Simulation summary

- Ge2NbNiSi2 (space group C2, no. 5), at a pressure of 5 GPa: PBEsol density of states within about 0.2 eV of the Fermi energy 0.677 states/eV per atom
- ScGe2InTe5 (space group P3m1): rev-vdW-DF2 (remark: doubtful) density of states within about 0.2 eV of the Fermi energy 0.155 states/eV per atom
- Cr3Ge (space group Pm-3n), +2% biaxial strain in the (001) plane, other dimensions held: r2SCAN density of states within about 0.2 eV of the Fermi energy 0.792 states/eV per atom
- α-Sn: LDA density of states within about 0.2 eV of the Fermi energy 0.054 states/eV per atom
- CGe4Si3Sn2 (space group R3m, no. 160), under biaxial strain of +1.5% in the (0001) plane: PBEsol density of states within about 0.2 eV of the Fermi energy 0.096 states/eV per atom, E_strain 4.916 meV per atom, mean in-plane stress σ_∥ (positive = tensile) 2.385 GPa
- AgMo (space group Pm-3m, no. 221): PBE density of states within about 0.2 eV of the Fermi energy 1.404 states/eV per atom, total-energy difference E − E_Cmmm 445.3 meV per atom
- C2NbW (space group P4/mmm, no. 123): PBE density of states within about 0.2 eV of the Fermi energy 0.404 states/eV per atom, mean magnitude of the group velocity on the Fermi surface 8.135 10⁵ m/s
- CuNi3 (space group Cmmm, no. 65): r2SCAN density of states within about 0.2 eV of the Fermi energy 0.977 states/eV per atom, mean magnitude of the group velocity on the Fermi surface 3.066 10⁵ m/s, spin polarization P close to the Fermi level -68.14 %, maximum atom-resolved spin moment 0.665 Bohr magnetons
- CoFeO3 (space group R-3, no. 148): PBE+rVV10L density of states within about 0.2 eV of the Fermi energy 0.810 states/eV per atom, spin polarization P close to the Fermi level 5.27 %, maximum atom-resolved spin moment 3.279 Bohr magnetons
- La2ScTa (space group Pmm2, no. 25): PBEsol density of states within about 0.2 eV of the Fermi energy 1.321 states/eV per atom, mean magnitude of the group velocity on the Fermi surface 2.431 10⁵ m/s
- Cd (space group Fm-3m, no. 225): PBEsol+SOC density of states within about 0.2 eV of the Fermi energy 0.377 states/eV per atom
- HfAuGa (space group P-6m2), +4.5% biaxial strain in the (0001) plane: r2SCAN density of states within about 0.2 eV of the Fermi energy 0.415 states/eV per atom
- MoS4Sn (space group P3m1, no. 156): LDA density of states within about 0.2 eV of the Fermi energy 0.226 states/eV per atom
- HfZr (space group R-3m, no. 166): PBE density of states within about 0.2 eV of the Fermi energy 1.528 states/eV per atom, mean magnitude of the group velocity on the Fermi surface 4.407 10⁵ m/s, VRH shear modulus G 38.71 GPa, VRH Young's modulus 102.4 GPa, elastic tensor component C11 160.5 GPa, elastic tensor component C12 71.65 GPa
- Ag2In (space group P6_3/mmc, no. 194), at a pressure of 6 GPa: PBE density of states within about 0.2 eV of the Fermi energy 0.224 states/eV per atom
- Ru2Cl5Br (space group Amm2), -1.5% biaxial strain in the (001) plane: PBE+D3(BJ) density of states within about 0.2 eV of the Fermi energy 0.680 states/eV per atom, mean in-plane stress σ_∥ (positive = tensile) -1.210 GPa
- GeZn2 (space group Fd-3m, no. 227), keeping the Au2Ge lattice: PBEsol (remark: doubtful) density of states within about 0.2 eV of the Fermi energy 0.362 states/eV per atom
- LuSnAlC2 (space group P-4m2): PBE density of states within about 0.2 eV of the Fermi energy 0.490 states/eV per atom
- Fe3Ni4 (space group C2/m, no. 12), under biaxial strain of -3% in the (100) plane: r2SCAN density of states within about 0.2 eV of the Fermi energy 0.790 states/eV per atom, spin polarization P close to the Fermi level -64.51 %, maximum atom-resolved spin moment 2.937 Bohr magnetons
- CaO3Os (space group I4/mcm, no. 140): r2SCAN density of states within about 0.2 eV of the Fermi energy 0.519 states/eV per atom
- LuO2STi (space group P4/mmm, no. 123), keeping the PrTiO2S lattice: PBE density of states within about 0.2 eV of the Fermi energy 0.384 states/eV per atom
- CdTi (space group P4/nmm, no. 129), keeping the TiAg lattice: PBEsol density of states within about 0.2 eV of the Fermi energy 0.764 states/eV per atom
- Ge2PbSi (space group P-4m2, no. 115), ε_[100] = +2.4%, uniaxial: PBE (remark: doubtful) density of states within about 0.2 eV of the Fermi energy 0.094 states/eV per atom
- B32 AlLi, at a pressure of 2.5 GPa: PBE density of states within about 0.2 eV of the Fermi energy 0.171 states/eV per atom, mean magnitude of the group velocity on the Fermi surface 5.427 10⁵ m/s